DFT results

[HSE] baddeleyite-type HfO₂, complex formed by substitutional F on the O site and substitutional N on the O site (F_O–N_O), charge +1, spin 1/2, on the O site with 3 Hf at a mean 2.08 Å and the O site with 3 Hf at a mean 2.08 Å, about C1 symmetry, nucleus: O with 3 Hf at 2.03 to 2.15 Å, 2.72 Å from the atom with the most spin (remark: this charge is never the stable one): isotropic ¹⁷O hyperfine coupling a = -15.5 MHz, axial ¹⁷O hyperfine coupling b (A∥ = a + 2b) = -7.19 MHz, quadrupole coupling eQVzz/h of ¹⁷O = 1.00 MHz, field-gradient asymmetry η = 0.78, net spin on the atom (in its Voronoi cell) = 0.042 electrons, net s spin on the atom (in its PAW sphere) = 0.002 electrons
[DD-PBE0 on HSE06 geometries] α-quartz O₂Si, substitutional Fe on the Si site (Fe_Si), charge +1, spin 3/2, about C2 symmetry, nucleus: O with 2 Si at 1.60 to 1.63 Å, 4.22 Å from the atom with the most spin, mean of 2 alike, the lower in isotropic coupling's size of 2 such: isotropic ¹⁷O hyperfine coupling a = -0.68 MHz, axial ¹⁷O hyperfine coupling b (A∥ = a + 2b) = -0.41 MHz, quadrupole coupling eQVzz/h of ¹⁷O = -5.45 MHz, net spin on the atom (in its Voronoi cell) = 0.002 electrons